{"formula": "RhPS", "sg": "P2₁3", "xc": "HSE06", "formation energy from the elements [eV/atom]": -0.96}
{"formula": "K₂BeSe₂", "sg": "Ibam", "xc": "r2SCAN+rVV10", "formation energy from the elements [eV/atom]": -1.24}
{"formula": "Sc₂B₃H", "sg": "R3̄m", "xc": "r2SCAN", "formation energy from the elements [eV/atom]": -0.84}
{"formula": "Y₂Ni₂Sn", "sg": "Immm", "xc": "r2SCAN", "formation energy from the elements [eV/atom]": -0.58}
{"formula": "CsAg2Bi", "sg": "R-3m", "xc": "r2SCAN+rVV10", "formation energy from the elements [eV/atom]": -0.10}
{"formula": "NiSiSe", "sg": "P2₁3", "xc": "r2SCAN", "formation energy from the elements [eV/atom]": -0.29}
{"formula": "CsBrClF", "sg": "Cm", "xc": "r2SCAN", "formation energy from the elements [eV/atom]": -1.56}
{"formula": "NaBiCl₄", "sg": "I4₁/a", "xc": "r2SCAN", "formation energy from the elements [eV/atom]": -1.42}
{"formula": "ThSe", "sg": "Pm3̄m", "xc": "r2SCAN", "formation energy from the elements [eV/atom]": -1.55}
{"formula": "ScZrMoTc₃", "sg": "R3m", "xc": "r2SCAN", "formation energy from the elements [eV/atom]": -0.28}
{"formula": "Rb2C2O4", "sg": "Pbam", "xc": "HSE06", "formation energy from the elements [eV/atom]": -1.58}
{"formula": "CdSnP₂ chalcopyrite", "xc": "r2SCAN", "formation energy from the elements [eV/atom]": -0.18, "measured": "formation enthalpy -89.8 kJ/mol"}
{"formula": "Cd₂AsCl₂", "sg": "C2/m", "xc": "r2SCAN+rVV10", "formation energy from the elements [eV/atom]": -0.87}
{"formula": "Ti₂CuH₂", "sg": "I4/mmm", "xc": "r2SCAN", "formation energy from the elements [eV/atom]": -0.33}
{"formula": "Pb₃TiO₆", "sg": "Pm", "xc": "r2SCAN", "formation energy from the elements [eV/atom]": -1.78}
{"formula": "BeAs₂", "sg": "C222₁", "xc": "r2SCAN", "formation energy from the elements [eV/atom]": -0.18}
{"formula": "NdOs2B2", "sg": "Fddd", "xc": "r2SCAN", "formation energy from the elements [eV/atom]": -0.51}
{"formula": "InBi₂Cl", "sg": "R3m", "xc": "r2SCAN", "formation energy from the elements [eV/atom]": -0.42}
{"formula": "Rh3BiH", "sg": "Pm-3m", "xc": "r2SCAN", "formation energy from the elements [eV/atom]": -0.09}
{"formula": "Zr₄Ti₃GeO₁₆", "sg": "P1", "xc": "r2SCAN", "formation energy from the elements [eV/atom]": -3.33}
{"formula": "Hf₂Zr₃Sb₃Se", "sg": "P6₃/mcm", "xc": "r2SCAN", "formation energy from the elements [eV/atom]": -0.85}
{"formula": "low-temperature LaIr₂Si₂", "xc": "PBEsol", "formation energy from the elements [eV/atom]": -1.07}
{"formula": "Ca2Pd2Al", "sg": "C2/c", "xc": "r2SCAN", "formation energy from the elements [eV/atom]": -0.79}
{"formula": "Cs₂NaAlSb₂", "sg": "Ibam", "xc": "r2SCAN", "formation energy from the elements [eV/atom]": -0.64}
{"formula": "CsK2Cu3As2", "sg": "R-3m", "xc": "r2SCAN+rVV10", "formation energy from the elements [eV/atom]": -0.40}
{"formula": "Nb₄BAs₃", "sg": "P6̄m2", "xc": "r2SCAN", "formation energy from the elements [eV/atom]": -0.57}
{"formula": "Li₂BeZnAs₂", "sg": "P4̄m2", "xc": "r2SCAN", "formation energy from the elements [eV/atom]": -0.53}
{"formula": "NbRh₆Si₄", "sg": "P6̄m2", "xc": "r2SCAN", "formation energy from the elements [eV/atom]": -0.77}
{"formula": "Ca₄Bi₃Sb", "sg": "Pm3̄m", "xc": "r2SCAN", "formation energy from the elements [eV/atom]": -0.70}
{"formula": "Ac₄Pb₃", "sg": "I4̄3d", "xc": "r2SCAN+rVV10", "formation energy from the elements [eV/atom]": -0.79}
{"formula": "Zn(OH)Cl", "sg": "Pmn2₁", "xc": "r2SCAN", "formation energy from the elements [eV/atom]": -1.30}
{"formula": "Na₂PbBi", "sg": "Fm3̄m", "xc": "r2SCAN+rVV10", "formation energy from the elements [eV/atom]": -0.28}